Simulation summary

Calculations on Nb3Al5 (P4/mmm) with GGA-PBEsol yield an electronic density of states near the Fermi level (within about 0.2 eV) of 0.493 states/eV per atom, a G_Hill of 61.25 GPa, a Young's modulus (Voigt–Reuss–Hill average) of 160.5 GPa, an elastic stiffness c11 of 182.8 GPa, an elastic stiffness c12 of 154.9 GPa and an elastic stiffness c13 of 99.90 GPa.
Calculations on beta-LiAl (Fd-3m) (+1.5% uniaxial strain along [111]) with GGA-PBEsol yield an electronic density of states near the Fermi level (within about 0.2 eV) of 0.181 states/eV per atom, an average electron speed at the Fermi level of 5.557 10⁵ m/s, a Drude ħω_p (rms average over x, y and z) of 3.013 eV, a ħω_p,c of 3.408 eV, a ρ × λ (directional average) of 32.39 10⁻¹⁶ Ω m² and a (ρλ)_ab of 37.73 10⁻¹⁶ Ω m².
With WC, we obtain for LaCu₂ (No. 191) an electronic density of states near the Fermi level (within about 0.2 eV) of 0.586 states/eV per atom, an average electron speed at the Fermi level of 5.638 10⁵ m/s, an elastic stiffness c12 of 87.81 GPa and an elastic stiffness c13 of 60.54 GPa.
With GGA-PBE, we obtain for Li₃Au (No. 225) an electronic density of states near the Fermi level (within about 0.2 eV) of 0.330 states/eV per atom and an average electron speed at the Fermi level of 7.343 10⁵ m/s.
With GGA-PBEsol, we obtain for MoTaW₂ (No. 99) (lattice fixed to that of TiTaW₂) an electronic density of states near the Fermi level (within about 0.2 eV) of 0.432 states/eV per atom, an average electron speed at the Fermi level of 7.333 10⁵ m/s, a Drude ħω_p (rms average over x, y and z) of 7.236 eV, an intraband plasma frequency ωp (E ∥ ab) of 7.318 eV, a ħω_p,c of 7.069 eV and a ρ × λ (directional average) of 8.503 10⁻¹⁶ Ω m².
Calculations on TaGaN2 (P3m1) (on the lattice of TaAlN2) with GGA-PBEsol yield an electronic density of states near the Fermi level (within about 0.2 eV) of 0.419 states/eV per atom, an average electron speed at the Fermi level of 3.937 10⁵ m/s, a Drude ħω_p (rms average over x, y and z) of 4.053 eV, an intraband plasma frequency ωp (E ∥ ab) of 3.760 eV, a ħω_p,c of 4.582 eV and a ρ × λ (directional average) of 12.88 10⁻¹⁶ Ω m².
Calculations on TiAlN₂ (No. 129) with optB86b-vdW yield an electronic density of states near the Fermi level (within about 0.2 eV) of 0.198 states/eV per atom.
With GGA-PBEsol, we obtain for YTiGe (No. 129) (remark: doubtful: the average over energy may be far from the value at the Fermi level itself, and can even change the other way) an electronic density of states near the Fermi level (within about 0.2 eV) of 1.066 states/eV per atom.
With r²SCAN, we obtain for fluorite-type ScH₂ (No. 225) an electronic density of states near the Fermi level (within about 0.2 eV) of 0.223 states/eV per atom and an average electron speed at the Fermi level of 5.923 10⁵ m/s.
With GGA-PBE, we obtain for TiWN (No. 129) an electronic density of states near the Fermi level (within about 0.2 eV) of 0.856 states/eV per atom.
Calculations on Zr₂VN₃ (No. 164) with GGA-PBE (remark: doubtful) yield an electronic density of states near the Fermi level (within about 0.2 eV) of 0.529 states/eV per atom.
With GGA-PBE, we obtain for HfSiC₂ (No. 115) (lattice fixed to that of GeSiC₂) an electronic density of states near the Fermi level (within about 0.2 eV) of 0.076 states/eV per atom.
With PW91, we obtain for Ti2InB (P63/mmc) an electronic density of states near the Fermi level (within about 0.2 eV) of 0.609 states/eV per atom.
With r²SCAN, we obtain for NbAlC₂ (No. 156) an electronic density of states near the Fermi level (within about 0.2 eV) of 0.112 states/eV per atom, a G_Hill of 59.11 GPa, a Young's modulus (Voigt–Reuss–Hill average) of 155.8 GPa, an elastic stiffness c11 of 309.6 GPa, an elastic stiffness c12 of 190.0 GPa and an elastic stiffness c13 of 136.0 GPa.
Calculations on PtAl2 (P-3m1) with PW91+SOC yield an electronic density of states near the Fermi level (within about 0.2 eV) of 0.336 states/eV per atom and an average electron speed at the Fermi level of 6.881 10⁵ m/s.
With RPBE, we obtain for W₂IrCu (No. 25) an electronic density of states near the Fermi level (within about 0.2 eV) of 0.639 states/eV per atom and an average electron speed at the Fermi level of 4.043 10⁵ m/s.